Calculated properties

With r2SCAN on HSE06 geometries, we obtain for the Be<sub>Al</sub>–Zn<sub>Al</sub> pair in wurtzite AlN (space group #186) (charge -1, spin 1/2, about Cs symmetry, nucleus: N with 4 Al at 1.88 to 1.90 Å, 2.92 Å from the atom with the most spin, mean of 2 alike) a C<sub>Q</sub>(¹⁴N) of 0.14 MHz and an atomic spin population (Voronoi partitioning) of 0.032 electrons.

With DD-PBE0 on HSE06 geometries, we obtain for the Co<sub>B</sub> defect in BN (space group #216) (charge 0, spin 1, about Cs symmetry, nucleus: N with 3 B at 1.51 to 1.55 Å and 1 Co at 1.77 Å, 1.77 Å from the atom with the most spin) (remark: the sign means little, as η is near 1) a C<sub>Q</sub>(¹⁴N) of -0.64 MHz.

Calculations on the Ag<sub>Si</sub> defect in β-Si<sub>3</sub>N<sub>4</sub> (charge -1, spin 1, about Cs symmetry, nucleus: N with 3 Si at 1.72 to 1.74 Å, 4.62 Å from the atom with the most spin) with r2SCAN on HSE06 geometries yield a C<sub>Q</sub>(¹⁴N) of -1.99 MHz and an atomic spin population (Voronoi partitioning) of 0.052 electrons.

With r2SCAN on HSE06 geometries, we obtain for the Fe<sub>Ga</sub>–Li<sub>Ga</sub> pair in wurtzite GaN (space group #186) (charge +1, spin 3, about Cs symmetry, nucleus: N with 1 Fe at 1.84 Å, 2 Ga at 1.96 Å and 1 Li at 2.04 Å, 1.84 Å from the atom with the most spin) (remark: may be spin-contaminated) a C<sub>Q</sub>(¹⁴N) of 2.27 MHz and an atomic spin population (Voronoi partitioning) of -0.015 electrons.